Computed values

crystal & symmetry & theory & remark & result \\
\hline
Cu$_{3}$Al(100) on top of cobalt(II) fluoride (100) & - & r2SCAN+rVV10 & this method failed a lab check: work of separation & work per unit area to separate the interface into two free surfaces 1.10 J/m^2 \\
Fm-3m Al(110) on P-421m BaS3(101) & - & r2SCAN+rVV10 & this method failed a lab check: work of separation & work per unit area to separate the interface into two free surfaces 1.08 J/m^2 \\
cubic cadmium selenide (110)/RbTbSe$_{2}$(10$\bar{1}$4) heterointerface & - & r2SCAN+rVV10 with HSE06 band edges & 4f levels left out & valence band lineup (CdSe measured from RbTbSe$_{2}$) -0.0236 eV; conduction band lineup (CdSe measured from RbTbSe$_{2}$) -1.17 eV \\
Ta$_{3}$ZrC$_{4}$ & Pm$\bar{3}$m, no. 221 & r²SCAN & - & crystallographic density D$_{x}$ 12.29 g/cm³; energy above the lowest-energy combination of other phases 25 meV atom⁻¹; atomization energy per atom 8.27 eV per atom; DOS(E$_{F}$) 0.28 per eV per atom \\
nickel antimonide (10$\bar{1}$0) on top of cubic tantalum nitride (100) & - & r2SCAN+rVV10 & - & work per unit area to separate the interface into two free surfaces 1.37 J/m^2; d$_{min}$ (film–substrate) 2.82 Å; contact potential difference (CPD) 1.73 eV \\
aluminum phosphide (110)/KNdS$_{2}$(10$\bar{1}$4) heterointerface & - & r2SCAN+rVV10 with HSE06 band edges & 4f levels left out & valence band lineup (AlP measured from KNdS$_{2}$) 0.408 eV; conduction band lineup (AlP measured from KNdS$_{2}$) -0.399 eV \\
GST124(0001) on top of strontium fluoride (111) & - & r2SCAN+rVV10 & - & work per unit area to separate the interface into two free surfaces 0.259 J/m^2; d$_{min}$ (film–substrate) 3.71 Å; interface dipole -0.201 eV \\
I41/amd TbPO4(110) on Cm ScAl3N4(010) [wurtzite (11-20)] & - & r2SCAN+rVV10 & - & work per unit area to separate the interface into two free surfaces 0.921 J/m^2; d$_{min}$ (film–substrate) 1.86 Å; interface dipole -0.0373 eV \\